First-principles data

At the vdW-DF3-opt2 level, Li substituting for Zn (Li_Zn) in tetragonal Zr₂Cu₂Zn in P4/mbm, tetragonal (1 in 6) shows a mean density of states in a window of roughly ±0.4 eV centred on EF of 0.958 states/eV per atom.